Q: What does r2SCAN on HSE06 geometries give for a Ni dopant on a Zr site (Ni_Zr) in monoclinic ZrO2 (charge -1, spin 1/2, about C1 symmetry, nucleus: Zr with 7 O at 2.05 to 2.30 Å, 3.8 Å from the atom with the most spin) (remark: hardly checked against measurements for such a metal; the isotropic part lacks core polarization; in a test radical the isotropic part was over 25% off the all-electron value)?
A: The axial ⁹¹Zr hyperfine coupling b (A∥ = a + 2b) is 0.80 MHz.

Q: What does r2SCAN on HSE06 geometries give for an Au dopant on a Hf site (Au_Hf) in HfZrO4 (Pc, no. 7) (polar orthorhombic phase, Hf and Zr in alternate (001) planes, charge -2, spin 1/2, about C1 symmetry, nucleus: Zr with 7 O at 2.05 to 2.23 Å, 3.44 Å from the atom with the most spin) (remark: hardly checked against measurements for such a metal; the isotropic part lacks core polarization; in a test radical the isotropic part was over 25% off the all-electron value)?
A: The axial ⁹¹Zr hyperfine coupling b (A∥ = a + 2b) is -0.28 MHz.

Q: What does r2SCAN on HSE06 geometries give for a complex of a P dopant on a Si site and a F dopant on an O site (P_Si–F_O) in ZrSiO4 (I4_1/amd, no. 141) (charge +1, spin 1/2, about Cs symmetry, nucleus: Zr with 7 O at 2.11 to 2.27 Å and 1 F at 2.23 Å, 3.53 Å from the atom with the most spin) (remark: this charge is never the stable one; the isotropic part lacks core polarization; in a test radical the isotropic part was over 25% off the all-electron value)?
A: The axial ⁹¹Zr hyperfine coupling b (A∥ = a + 2b) is -1.92 MHz.